Relaxed structures from a DFT study of an O vacancy near the interface of amorphous Al2O3 on monolayer MoS2

They can include metastable forms and reference structures, such as a clean host or a free molecule. Learned potentials proposed many of the starting structures, and made any amorphous part.

A periodic cell (Al60H8Mo16O93S32, charge +1, net moment 1 μB), relaxed in r2SCAN+rVV10:
209
Lattice="12.6898 0 0 0 10.9897 0 0 0 19.6064" pbc="T T T"
S 3.632 1.706 1.505
S 6.804 1.707 1.514
S 9.963 1.708 1.536
S 5.217 4.449 1.511
S 2.028 4.452 1.522
S 8.386 4.453 1.522
S 11.554 4.456 1.522
S 0.447 7.2 1.502
S 3.641 7.183 1.499
S 6.805 7.195 1.524
S 9.958 7.208 1.528
S 2.046 9.941 1.523
S 5.23 9.943 1.505
S 8.383 9.946 1.529
S 11.511 9.947 1.55
S 0.413 1.712 1.604
Mo 3.651 9.01 3.05
Mo 2.053 0.798 3.07
Mo 5.213 0.788 3.06
Mo 8.375 0.79 3.081
Mo 11.524 0.778 3.11
Mo 3.626 3.535 3.064
Mo 6.797 3.536 3.074
Mo 9.966 3.546 3.083
Mo 0.447 3.562 3.102
Mo 2.041 6.289 3.057
Mo 5.218 6.273 3.07
Mo 8.38 6.278 3.08
Mo 11.557 6.292 3.066
Mo 0.426 9.019 3.062
Mo 6.801 9.027 3.078
Mo 9.953 9.03 3.1
S 0.454 1.705 4.643
S 3.639 1.703 4.609
S 6.786 1.704 4.63
S 9.948 1.719 4.643
S 5.208 4.444 4.627
S 8.379 4.449 4.638
S 2.054 4.472 4.625
S 11.551 4.486 4.621
S 0.462 7.198 4.621
S 3.631 7.194 4.616
S 6.796 7.194 4.636
S 9.969 7.194 4.637
S 2.042 9.919 4.563
S 5.21 9.947 4.618
S 8.369 9.951 4.647
S 11.554 9.933 4.651
H 2.103 10.719 6.442
H 8.326 6.985 6.769
H 9.227 1.909 7.079
H 3.211 2.309 7.252
O 2.253 2.619 7.333
O 11.343 3.53 7.356
O 2.311 10.93 7.373
O 11.688 6.612 7.694
O 8.511 6.875 7.718
O 4.754 2.036 7.813
O 10.492 9.126 7.797
O 12.329 0.607 7.917
O 9.566 1.646 7.943
O 0.762 8.944 7.94
O 6.678 4.521 8.011
Al 12.043 4.904 8.049
O 1.109 5.351 7.998
O 3.878 4.782 8.109
Al 1.339 1.285 8.162
Al 0.809 7.155 8.185
Al 10.212 7.494 8.179
O 2.749 7.589 8.191
Al 11.959 9.87 8.234
Al 11.358 2.092 8.299
Al 2.64 9.408 8.312
Al 5.274 3.606 8.396
Al 2.231 4.057 8.397
O 4.571 9.906 8.363
Al 7.108 6.052 8.578
O 5.601 7.108 8.565
Al 5.251 0.611 8.674
Al 3.936 6.419 8.726
O 0.416 2.705 9.138
O 6.904 1.111 9.186
Al 5.517 8.721 9.293
Al 8.634 1.51 9.445
O 2.26 1.061 9.658
O 11.684 4.892 9.815
O 10.109 7.061 9.913
O 0.334 7.328 9.964
O 10.825 2.012 10.087
O 2.564 3.725 10.098
O 6.849 9.427 10.099
O 2.362 9.608 10.126
O 12.014 9.807 10.092
O 9.41 0.093 10.239
O 5.269 3.475 10.228
O 7.551 6.165 10.31
O 4.86 0.604 10.466
O 3.565 6.203 10.497
Al 1.508 2.369 10.603
Al 0.802 8.925 10.587
O 8.035 2.64 10.688
Al 11.656 6.441 10.674
Al 11.661 3.421 10.754
O 4.704 8.546 10.847
Al 3.162 0.215 10.92
Al 11.19 0.214 10.896
Al 6.213 1.968 10.866
Al 8.133 10.187 10.957
Al 3.919 4.454 11.057
Al 8.87 7.132 11.234
O 0.098 0.842 11.432
Al 3.366 7.677 11.558
O 8.901 8.831 11.698
O 0.402 3.24 11.822
Al 6.783 5.554 11.792
Al 5.617 9.908 11.753
O 7.024 0.163 11.996
O 10.428 4.021 11.966
O 2.541 1.625 12.118
Al 8.86 3.183 12.125
O 1.577 8.139 12.112
O 12.594 5.801 12.222
O 5.2 5.066 12.365
O 10.498 6.987 12.364
O 3.878 10.317 12.369
O 5.863 2.267 12.641
O 2.888 4.239 12.566
O 10.692 10.466 12.601
O 7.615 4.269 12.728
O 7.821 6.706 12.697
Al 0.729 1.475 12.929
Al 10.115 8.777 12.962
O 8.963 1.737 13.119
Al 1.036 4.36 13.096
Al 10.983 5.268 13.17
Al 0.781 7.025 13.238
O 3.914 7.232 13.21
O 6.192 8.98 13.195
Al 7.12 1.218 13.612
Al 3.198 2.667 13.609
Al 10.349 0.821 13.741
Al 6.057 3.758 13.765
Al 3.646 5.525 13.838
Al 3.128 10.776 13.844
O 1.384 10.979 13.812
O 1.76 5.79 14.016
O 11.947 1.55 14.051
O 1.432 2.827 14.122
Al 8.027 5.752 14.16
Al 4.889 8.36 14.185
O 12.191 4.459 14.302
O 9.619 4.963 14.286
O 4.308 3.836 14.513
O 9.32 8.543 14.523
O 3.738 1.242 14.604
O 12.316 7.267 14.56
O 6.959 2.583 14.813
O 6.483 5.248 14.797
Al 7.457 9.141 14.833
O 6.978 10.889 14.821
O 3.665 9.484 14.925
O 11.666 9.821 15.143
Al 0.317 10.894 15.192
O 9.714 0.443 15.281
Al 12.535 2.814 15.374
O 6.01 8.248 15.533
O 3.797 6.008 15.614
Al 12.655 5.644 15.75
O 8.294 6.551 15.821
Al 9.837 4.382 16.003
Al 9.866 7.207 16.001
Al 12.522 8.381 16.021
O 10.758 2.873 16.189
O 1.202 9.545 16.152
Al 10.071 9.886 16.184
O 0.503 1.302 16.27
Al 4.07 1.404 16.36
Al 4.228 4.411 16.404
O 10.915 5.763 16.352
O 0.588 4.109 16.505
Al 2.911 9.538 16.527
O 8.266 9.61 16.498
Al 6.965 2.724 16.594
Al 6.959 5.459 16.627
O 0.955 6.923 16.637
Al 7.063 0.012 16.698
Al 9.809 1.46 16.721
O 3.249 2.908 16.722
O 8.274 4.124 16.747
O 5.72 1.293 16.838
O 10.863 8.341 16.842
Al 2.706 6.635 16.906
O 5.809 4.041 17.006
O 2.998 0.199 17.191
O 8.124 1.449 17.19
Al 5.543 8.065 17.231
O 3.634 8.134 17.308
O 10.546 0.09 17.569
Al 1.933 3.747 17.566
Al 1.375 0.815 17.72
O 6.205 6.596 17.709
O 5.933 9.772 17.719
O 2.946 5.141 17.781
H 11.354 10.947 18.116
H 5.573 10.135 18.541
O 1.506 2.377 18.596
O 0.317 10.75 18.554
H 0.528 10.246 19.344
H 1.014 2.37 19.453

A periodic cell (Al60H8Mo16O93S32, charge +2), relaxed in HSE06+D3(BJ):
209
Lattice="12.6898 0 0 0 10.9897 0 0 0 19.6064" pbc="T T T"
S 5.074 0.224 1.541
S 8.243 0.224 1.547
S 3.494 2.994 1.545
S 6.657 2.98 1.534
S 9.829 2.971 1.541
S 1.902 5.735 1.549
S 5.069 5.727 1.546
S 8.239 5.722 1.54
S 11.413 5.731 1.54
S 6.653 8.466 1.548
S 9.826 8.48 1.54
S 1.911 0.229 1.575
S 11.4 0.239 1.572
S 0.296 2.986 1.579
S 0.31 8.476 1.562
S 3.491 8.472 1.552
Mo 1.912 2.076 3.085
Mo 5.077 2.064 3.075
Mo 8.239 2.065 3.077
Mo 11.405 2.066 3.102
Mo 0.313 4.827 3.086
Mo 3.489 4.819 3.088
Mo 6.65 4.805 3.081
Mo 9.831 4.804 3.074
Mo 1.902 7.564 3.089
Mo 5.074 7.552 3.092
Mo 8.244 7.559 3.075
Mo 11.405 7.559 3.081
Mo 0.304 10.31 3.098
Mo 3.498 10.301 3.09
Mo 6.656 10.299 3.083
Mo 9.824 10.301 3.093
S 1.902 0.239 4.61
S 5.078 0.234 4.619
S 8.234 0.233 4.619
S 11.405 0.236 4.636
S 0.329 2.988 4.612
S 3.499 2.986 4.615
S 6.654 2.974 4.617
S 9.813 2.983 4.623
S 1.898 5.736 4.626
S 5.074 5.723 4.629
S 8.245 5.723 4.602
S 11.405 5.726 4.612
S 0.302 8.471 4.625
S 3.488 8.473 4.631
S 6.662 8.469 4.624
S 9.822 8.466 4.623
H 2.373 10.478 6.705
H 8.799 6.159 6.781
H 9.129 0.43 6.988
O 11.669 3.035 7.173
H 3.341 1.766 7.415
O 2.385 2.071 7.521
O 9.534 0.956 7.678
O 4.953 1.678 7.745
O 8.858 6.306 7.739
O 2.426 10.481 7.67
O 11.915 6.103 7.81
O 12.408 0.179 7.938
O 6.892 4.169 7.882
O 4.118 4.383 7.921
O 10.748 8.634 7.937
Al 11.217 1.584 7.963
O 1.318 4.853 7.974
O 2.953 7.116 8.003
Al 12.266 4.343 8.082
O 0.952 8.478 8.156
Al 5.519 3.244 8.314
Al 2.535 3.662 8.293
Al 1.022 6.658 8.252
Al 10.456 7.007 8.319
Al 1.358 0.835 8.432
O 5.86 6.749 8.431
Al 2.83 8.877 8.446
Al 12.164 9.447 8.376
O 4.765 9.529 8.441
Al 7.347 5.658 8.539
Al 4.231 6.032 8.503
Al 5.452 0.265 8.641
O 7.099 0.734 9.166
Al 5.94 8.386 9.163
Al 8.876 1.185 9.415
O 0.531 2.193 9.365
O 7.527 8.886 9.36
O 10.539 1.964 9.556
O 11.889 4.277 9.817
O 2.147 0.462 10.028
O 2.852 3.361 9.999
O 0.602 6.74 10.032
O 10.37 6.56 10.063
O 5.524 3.283 10.166
O 12.266 9.457 10.223
O 4.954 0.588 10.328
O 7.732 5.702 10.273
O 3.941 5.873 10.288
O 2.655 8.569 10.299
O 9.545 10.726 10.332
Al 11.913 5.806 10.596
Al 1.762 2.184 10.671
O 8.129 2.235 10.698
Al 11.735 2.659 10.661
Al 0.905 8.353 10.723
Al 8.19 9.688 10.719
Al 6.371 1.696 10.78
O 5.306 8.259 10.84
Al 4.096 4.176 11.014
Al 3.492 0.22 11.111
Al 11.112 10.471 11.116
Al 3.793 7.42 11.189
Al 8.991 6.653 11.278
O 11.968 0.917 11.606
O 8.954 8.382 11.623
Al 6.859 5.103 11.699
O 0.544 2.869 11.842
O 7.057 10.483 11.888
O 10.51 3.49 11.973
O 2.772 1.5 12.143
Al 8.915 2.752 12.15
Al 5.711 9.399 12.158
O 12.513 5.406 12.273
O 5.268 4.682 12.354
O 0.863 8.11 12.42
O 4.008 10.07 12.372
O 2.845 4.089 12.468
O 6.006 1.85 12.584
O 10.32 6.505 12.638
O 7.654 3.862 12.709
O 7.768 6.298 12.651
O 10.668 9.909 12.772
Al 0.474 1.307 12.937
O 3.822 6.994 12.907
O 8.925 1.289 13.142
Al 0.996 4.101 13.106
Al 9.985 8.27 13.054
Al 10.888 4.791 13.176
Al 0.518 6.741 13.331
O 6.128 8.394 13.49
Al 3.507 5.344 13.644
Al 7.159 0.874 13.661
Al 3.119 2.392 13.69
Al 6.078 3.423 13.708
O 1.32 10.811 13.687
Al 10.319 0.382 13.777
Al 3.066 10.429 13.82
O 1.659 5.551 14.034
O 1.382 2.567 14.132
Al 8.013 5.376 14.131
O 11.876 1.194 14.2
O 12.132 4.116 14.349
O 9.543 4.463 14.321
Al 4.725 7.721 14.425
O 4.206 3.635 14.474
O 3.689 0.905 14.6
O 9.23 8.229 14.635
O 12.11 6.897 14.706
O 6.879 2.245 14.827
O 6.47 4.885 14.793
O 6.92 10.537 14.827
O 3.56 9.11 14.888
Al 7.335 8.764 14.965
Al 0.283 10.642 15.152
O 9.637 0.106 15.324
O 3.889 6.152 15.277
O 11.628 9.565 15.258
Al 12.441 2.518 15.454
Al 12.541 5.354 15.799
O 8.275 6.194 15.791
O 5.903 7.988 15.752
Al 9.853 6.871 15.981
Al 9.764 4.032 16.054
Al 12.455 8.117 16.056
O 1.175 9.27 16.1
Al 9.989 9.55 16.232
O 0.531 1.025 16.286
Al 4.052 1.034 16.344
O 10.706 2.538 16.281
Al 4.257 4.054 16.265
O 10.824 5.403 16.427
O 0.511 3.82 16.541
Al 2.867 9.239 16.517
Al 6.925 2.41 16.605
O 3.272 2.556 16.649
Al 6.941 5.154 16.636
O 0.927 6.646 16.618
O 8.181 9.303 16.585
Al 2.697 6.43 16.652
Al 7.011 10.684 16.742
Al 9.749 1.119 16.753
O 8.21 3.792 16.809
O 5.681 0.963 16.861
O 10.795 8.014 16.885
O 5.767 3.735 16.994
O 8.066 1.137 17.216
O 2.979 10.866 17.219
O 2.993 4.858 17.34
O 3.57 7.846 17.344
Al 1.957 3.43 17.398
Al 5.504 7.77 17.416
O 10.456 10.753 17.639
Al 1.367 0.53 17.744
O 6.19 6.265 17.77
O 5.897 9.488 17.891
H 11.309 10.647 18.103
O 1.565 2.14 18.568
H 5.46 9.947 18.612
O 0.287 10.478 18.561
H 0.456 9.906 19.309
H 1.023 2.32 19.358

A periodic cell (Al60H8Mo16O93S32, charge +1, net moment 1 μB), relaxed in HSE06+D3(BJ):
209
Lattice="12.6898 0 0 0 10.9897 0 0 0 19.6064" pbc="T T T"
S 3.53 1.765 1.539
S 6.696 1.763 1.539
S 5.109 4.508 1.538
S 8.279 4.51 1.54
S 11.455 4.512 1.541
S 3.533 7.247 1.536
S 0.349 7.258 1.529
S 6.694 7.254 1.547
S 9.857 7.265 1.544
S 5.118 10 1.541
S 8.278 10.002 1.547
S 0.322 1.777 1.605
S 9.863 1.762 1.552
S 1.928 4.51 1.554
S 1.951 9.998 1.559
S 11.421 10.007 1.561
Mo 5.11 0.846 3.076
Mo 8.273 0.845 3.082
Mo 11.439 0.841 3.103
Mo 1.943 0.857 3.079
Mo 0.342 3.614 3.108
Mo 3.525 3.594 3.08
Mo 6.693 3.593 3.08
Mo 9.867 3.604 3.082
Mo 1.939 6.348 3.074
Mo 5.109 6.333 3.082
Mo 8.278 6.337 3.08
Mo 11.453 6.347 3.069
Mo 0.332 9.084 3.071
Mo 3.539 9.074 3.076
Mo 6.698 9.087 3.086
Mo 9.857 9.091 3.097
S 0.35 1.767 4.631
S 3.531 1.76 4.607
S 6.689 1.762 4.62
S 9.852 1.772 4.618
S 1.944 4.526 4.624
S 5.108 4.503 4.622
S 8.278 4.507 4.622
S 11.442 4.54 4.614
S 0.349 7.258 4.61
S 3.525 7.25 4.619
S 6.694 7.252 4.622
S 9.869 7.252 4.616
S 1.93 9.989 4.571
S 5.11 10.005 4.618
S 8.273 10.008 4.632
S 11.451 9.997 4.631
H 2.05 10.65 6.548
H 8.407 6.909 6.799
H 9.132 1.852 7.059
H 3.256 2.307 7.339
O 11.439 3.488 7.328
O 2.291 2.613 7.377
O 2.335 10.889 7.441
O 11.709 6.556 7.728
O 8.573 6.861 7.748
O 10.603 9.111 7.702
O 4.774 2.042 7.813
O 12.392 0.604 7.862
O 9.533 1.603 7.893
O 0.806 8.883 7.926
O 6.7 4.553 8.035
O 3.918 4.789 8.123
Al 12.062 4.855 8.125
O 1.126 5.321 8.071
Al 1.377 1.286 8.226
Al 11.324 2.023 8.207
Al 10.277 7.519 8.218
Al 12.039 9.853 8.241
Al 0.811 7.115 8.291
O 2.788 7.559 8.277
Al 5.313 3.605 8.425
Al 2.63 9.363 8.409
O 4.632 9.89 8.414
Al 2.279 4.056 8.451
Al 7.176 6.058 8.649
O 5.67 7.123 8.61
Al 5.245 0.611 8.697
Al 4.009 6.416 8.778
O 6.903 1.073 9.147
O 0.484 2.707 9.214
Al 8.633 1.394 9.432
Al 5.598 8.726 9.367
O 2.361 1.065 9.676
O 11.617 4.795 9.858
O 10.146 7.191 9.926
O 10.864 1.91 9.959
O 0.285 7.292 10.025
O 2.658 3.72 10.131
O 12.08 9.86 10.06
O 9.416 0.001 10.201
O 5.316 3.427 10.229
O 2.306 9.609 10.187
O 6.944 9.341 10.268
O 7.625 6.184 10.36
O 4.913 0.561 10.498
O 3.672 6.171 10.532
Al 1.628 2.362 10.643
O 8.073 2.558 10.663
Al 11.798 3.242 10.697
Al 11.573 6.351 10.742
Al 0.75 8.869 10.724
Al 11.232 0.256 10.844
Al 3.202 0.165 10.945
Al 6.262 1.932 10.87
O 4.709 8.56 10.87
Al 4.009 4.436 11.096
Al 8.278 10.086 11.128
O 0.143 0.921 11.396
Al 8.981 7.13 11.359
Al 3.42 7.626 11.593
O 0.524 3.23 11.837
Al 6.838 5.613 11.828
Al 5.681 9.925 11.754
O 9.203 8.818 11.91
O 7.097 0.156 12.025
O 10.582 3.557 12.042
O 2.622 1.619 12.138
Al 8.866 3.133 12.092
O 10.334 6.269 12.136
O 1.686 8.047 12.13
O 12.649 5.702 12.236
O 5.285 5.017 12.361
O 3.935 10.313 12.395
O 10.664 10.8 12.534
O 5.902 2.271 12.631
O 2.94 4.267 12.597
O 7.696 4.298 12.686
O 7.788 6.773 12.77
Al 0.776 1.524 12.909
Al 1.084 4.379 13.097
Al 10.989 4.949 13.111
O 8.854 1.803 13.215
Al 0.693 7.017 13.189
O 3.998 7.184 13.233
O 6.232 9.005 13.201
Al 10.532 9.118 13.163
Al 7.112 1.232 13.627
Al 3.243 2.673 13.624
Al 10.338 1.048 13.72
Al 6.088 3.777 13.74
O 1.412 0.013 13.775
Al 3.148 10.797 13.833
Al 3.613 5.529 13.887
O 1.744 5.816 14.048
O 12.012 1.553 14.076
O 1.498 2.828 14.136
Al 8.114 5.692 14.123
Al 4.913 8.381 14.156
O 12.234 4.373 14.315
O 9.651 4.788 14.298
O 4.341 3.846 14.525
O 9.433 8.597 14.549
O 3.78 1.24 14.615
O 12.28 7.157 14.594
O 6.901 2.582 14.832
O 6.563 5.221 14.795
Al 7.47 9.138 14.772
O 11.693 9.719 14.838
O 6.979 10.892 14.816
O 3.65 9.471 14.898
Al 0.257 10.919 15.077
O 9.794 0.423 15.222
Al 12.587 2.81 15.377
O 6.027 8.242 15.497
O 3.811 5.974 15.649
Al 0.013 5.62 15.704
O 8.413 6.512 15.764
Al 9.996 7.17 15.874
Al 12.561 8.34 15.945
Al 9.872 4.35 16.027
O 1.142 9.586 16.134
Al 10.031 9.816 16.064
O 0.493 1.264 16.244
O 10.789 2.831 16.21
Al 4.106 1.381 16.361
Al 4.29 4.387 16.39
O 10.97 5.716 16.356
O 0.634 4.095 16.508
Al 2.873 9.512 16.473
O 8.258 9.608 16.459
Al 6.994 2.727 16.595
Al 7.029 5.46 16.592
O 0.998 6.928 16.616
Al 7.078 0.004 16.662
Al 9.847 1.405 16.684
O 3.31 2.895 16.741
O 8.309 4.107 16.783
O 10.933 8.353 16.754
O 5.743 1.279 16.883
Al 2.725 6.608 16.918
O 5.855 4.053 17.03
O 3.007 0.165 17.166
O 8.162 1.427 17.151
Al 5.566 8.059 17.18
O 3.635 8.134 17.282
O 10.585 0.004 17.477
Al 1.979 3.726 17.546
Al 1.376 0.77 17.662
O 6.279 6.617 17.667
O 5.959 9.755 17.701
O 2.952 5.13 17.824
H 11.363 10.854 18.049
H 5.478 10.172 18.419
O 1.536 2.337 18.562
O 0.331 10.792 18.615
H 0.61 10.138 19.252
H 0.974 2.346 19.357

A periodic cell (Al60H8Mo16O93S32), relaxed in HSE06+D3(BJ):
209
Lattice="12.6898 0 0 0 10.9897 0 0 0 19.6064" pbc="T T T"
S 0.414 7.217 1.542
S 0.387 1.743 1.62
S 3.588 1.729 1.558
S 6.753 1.727 1.556
S 9.925 1.726 1.565
S 1.987 4.468 1.582
S 5.165 4.469 1.558
S 8.338 4.472 1.555
S 11.52 4.472 1.557
S 3.591 7.209 1.554
S 6.752 7.216 1.563
S 9.918 7.228 1.555
S 2.014 9.959 1.569
S 5.175 9.963 1.558
S 8.338 9.966 1.56
S 11.485 9.967 1.57
Mo 2.002 0.815 3.095
Mo 5.169 0.809 3.095
Mo 8.335 0.808 3.096
Mo 11.502 0.802 3.112
Mo 0.404 3.575 3.132
Mo 3.583 3.555 3.105
Mo 6.753 3.557 3.099
Mo 9.928 3.566 3.096
Mo 1.999 6.307 3.093
Mo 5.168 6.295 3.101
Mo 8.34 6.3 3.094
Mo 11.515 6.31 3.081
Mo 0.396 9.046 3.082
Mo 3.597 9.036 3.095
Mo 6.759 9.051 3.101
Mo 9.919 9.054 3.107
S 0.409 1.723 4.648
S 3.588 1.718 4.628
S 6.751 1.725 4.637
S 9.917 1.734 4.629
S 2.003 4.489 4.65
S 5.169 4.466 4.642
S 8.341 4.471 4.637
S 11.501 4.506 4.628
S 0.408 7.222 4.624
S 3.584 7.212 4.639
S 6.756 7.216 4.636
S 9.931 7.217 4.627
S 1.988 9.948 4.588
S 5.171 9.967 4.636
S 8.336 9.971 4.645
S 11.514 9.959 4.64
H 1.982 10.638 6.581
H 8.317 6.97 6.767
H 9.042 1.917 7.061
H 3.211 2.31 7.332
O 11.392 3.485 7.324
O 2.246 2.612 7.372
O 2.273 10.888 7.467
O 11.656 6.552 7.688
O 8.506 6.876 7.708
O 10.56 9.117 7.671
O 12.347 0.62 7.845
O 4.718 2.025 7.789
O 9.453 1.614 7.871
O 0.752 8.877 7.876
O 6.62 4.552 8
O 3.842 4.775 8.126
Al 12.012 4.86 8.116
O 1.074 5.322 8.066
Al 1.335 1.297 8.24
Al 11.244 2.009 8.169
Al 10.231 7.519 8.177
Al 11.999 9.854 8.227
Al 0.764 7.12 8.292
O 2.722 7.556 8.303
Al 5.24 3.594 8.412
O 4.547 9.879 8.426
Al 2.192 4.033 8.488
Al 2.533 9.358 8.453
Al 7.106 6.06 8.603
O 5.597 7.12 8.597
Al 5.164 0.598 8.696
Al 3.94 6.4 8.782
O 6.832 1.061 9.126
O 0.501 2.752 9.211
Al 8.55 1.381 9.407
Al 5.509 8.713 9.378
O 2.341 1.085 9.682
O 11.575 4.799 9.844
O 10.868 1.906 9.924
O 10.097 7.178 9.876
O 0.226 7.297 10.004
O 12.034 9.886 10.026
O 9.366 0.02 10.178
O 5.256 3.385 10.202
O 2.63 3.74 10.169
O 6.872 9.338 10.24
O 2.188 9.63 10.219
O 7.587 6.169 10.301
O 4.859 0.535 10.5
O 3.658 6.165 10.538
O 8.028 2.557 10.632
Al 1.609 2.374 10.665
Al 11.787 3.246 10.673
Al 11.512 6.364 10.732
Al 11.218 0.273 10.823
Al 0.624 8.846 10.84
Al 6.212 1.918 10.854
O 4.632 8.559 10.893
Al 3.137 0.143 10.953
Al 3.986 4.451 11.116
Al 8.227 10.076 11.085
Al 8.923 7.111 11.293
O 0.138 0.952 11.39
Al 3.381 7.574 11.638
Al 5.631 9.943 11.737
O 0.497 3.261 11.834
Al 6.839 5.584 11.776
O 9.166 8.796 11.807
O 7.06 0.162 11.983
O 10.563 3.508 12.012
O 2.608 1.665 12.149
Al 8.85 3.097 12.063
O 10.217 6.184 12.07
O 1.685 7.976 12.137
O 12.544 5.716 12.243
O 5.314 4.965 12.281
O 3.904 10.343 12.419
O 10.674 10.768 12.497
O 5.891 2.267 12.611
O 2.862 4.391 12.643
O 7.71 4.292 12.662
O 7.74 6.771 12.72
Al 0.748 1.545 12.923
Al 10.614 9.003 12.944
Al 0.992 4.45 13.093
Al 10.941 4.912 13.073
Al 0.359 7.22 13.117
O 8.85 1.762 13.178
O 6.212 9.013 13.163
O 3.971 7.154 13.312
Al 7.104 1.235 13.598
Al 3.193 2.716 13.619
Al 10.339 0.993 13.7
Al 6.092 3.801 13.673
O 1.418 0.039 13.796
Al 3.154 10.838 13.869
Al 3.359 5.61 14.004
O 12.004 1.541 14.085
O 1.469 2.863 14.13
Al 8.123 5.709 14.081
O 1.532 5.898 14.129
Al 4.918 8.406 14.147
O 12.18 4.348 14.291
O 9.64 4.768 14.285
O 9.5 8.643 14.442
O 4.344 3.88 14.462
O 3.742 1.306 14.652
O 12.072 7.165 14.682
Al 7.519 9.134 14.737
O 6.897 2.605 14.796
O 6.57 5.237 14.783
O 6.968 10.892 14.774
O 3.68 9.513 14.925
O 11.744 9.776 15.005
Al 0.292 10.959 15.127
O 9.786 0.426 15.214
Al 12.591 2.837 15.379
O 6.045 8.238 15.468
Al 0.065 5.651 15.649
O 8.493 6.555 15.678
Al 10.155 7.136 15.722
O 3.641 5.86 15.792
Al 9.923 4.346 16.012
Al 12.548 8.394 16.019
Al 10.06 9.793 16.011
O 10.815 2.819 16.222
Al 4.445 4.335 16.216
O 1.184 9.637 16.237
O 0.534 1.314 16.26
Al 4.103 1.447 16.397
O 11.018 5.667 16.375
O 8.266 9.616 16.401
O 0.689 4.124 16.459
Al 2.917 9.537 16.508
Al 7.092 0.018 16.61
Al 7.042 2.749 16.559
Al 7.12 5.502 16.561
O 0.976 7.01 16.608
Al 9.864 1.395 16.669
O 3.378 3.023 16.8
O 8.353 4.126 16.759
O 10.894 8.334 16.781
O 5.757 1.311 16.854
O 5.927 4.083 17.021
O 8.173 1.438 17.121
Al 2.648 6.62 17.092
O 3.042 0.212 17.203
Al 5.603 8.071 17.158
O 3.667 8.136 17.298
O 10.57 0.008 17.492
Al 1.988 3.831 17.591
O 6.352 6.644 17.639
Al 1.391 0.794 17.68
O 5.976 9.777 17.666
H 11.351 10.887 18.057
O 2.628 5.298 18.187
H 5.482 10.207 18.366
O 1.559 2.376 18.55
O 0.371 10.87 18.719
H 0.576 9.993 19.032
H 1.039 2.387 19.369
